First-principles data

* Li3CeU2S6 (C2/m): r2SCAN Ce spin moment magnitude (with SOC) 1.07 μB, U spin moment magnitude (with SOC) 2.32 μB, net spin moment with SOC 6.77 μB per formula unit